## Ba2LuPO6 (space group Fm-3m)
HSE06+BSE results
n_BSE(589 nm): 2.067

## ZrTa3Ga2 (space group Fmm2)
HISS results
average volume per atom: 17.4 Å³/atom

## Cd3ZnTe4 (space group P-4m2)
HSE06 results
calculated smallest valence-to-conduction band gap at the same k-point: 1.638 eV

## ZrTiTe4 (space group P2/m), -3% uniaxial strain along [001]
r2SCAN+D3(BJ) results
average volume per atom: 28.3 Å³/atom

## CaMgK2I6 (space group Pm)
r2SCAN+rVV10 results
average volume per atom: 39.0 Å³/atom

## Sc3Cu4Si2 (space group P-62m)
PBEsol results
average volume per atom: 15.1 Å³/atom

## SrCd2N2 (space group P-3m1)
r²SCAN results
average volume per atom: 16.5 Å³/atom

## HfPtPdAg (space group I-4m2)
HSE06 results
θD from elastic constants: 297.9 K

## Ga3AlN3P (space group R3m)
PET-OMat-S (machine-learned potential) results
softest optical mode frequency at q = 0 (negative if unstable): 144.0 cm⁻¹
average lattice thermal conductivity at room temperature: 36.98 W/(m K)
basal-plane (⊥ c) lattice thermal conductivity at room temperature: 36.71 W/(m K)
lattice thermal conductivity in the c direction at room temperature: 37.52 W/(m K)
Tr(κL)/3 at room temperature with zero isotopic mass variance: 38.05 W/(m K)

## Ir2AuZn3 (space group Cmmm)
r²SCAN results
D(E) averaged from about 0.2 eV below to about 0.2 eV above EF: 0.181 states/eV per atom

## HfTaGaC (space group P-3m1), +1% biaxial strain in the (11-20) plane
PET-MAD-S 1.6 (machine-learned potential) results
average volume per atom: 15.4 Å³/atom

## Cu3Au-type TiPt3, +2% uniaxial strain along [111]
r²SCAN results
D(E) averaged from about 0.2 eV below to about 0.2 eV above EF: 0.369 states/eV per atom
mean Fermi velocity ⟨vF⟩: 2.718 10⁵ m/s
strain energy: 6.677 meV atom⁻¹
uniaxial tensile stress (negative in compression): 7.006 GPa

## K2AgIrCl6 (space group P-3m1), +1% uniaxial strain along [1-100], other dimensions held
MACE-MPA-0 (machine-learned potential) results
strain energy: 0.199 meV atom⁻¹
uniaxial tensile stress (negative in compression): 0.214 GPa

## LaAuAl5 (space group P4/mmm)
SCAN+rVV10 results
ΔHf: -0.44 eV/atom

## orthorhombic OsB2 (space group Pmmn), -2% biaxial strain in the (001) plane
PET-OMat-S (machine-learned potential) results
strain energy: 15.26 meV atom⁻¹
average in-plane normal stress (+ tensile, − compressive): -13.80 GPa

## Rh2ZnAl (space group Fm-3m)
r²SCAN results
D(E) averaged from about 0.2 eV below to about 0.2 eV above EF: 0.265 states/eV per atom
mean Fermi velocity ⟨vF⟩: 8.209 10⁵ m/s